Calculated properties

LiScS₂ (space group #156), on the lattice of LiAlS2 by GW (G₀W₀@PBE) => calculated energy gap 3.37 eV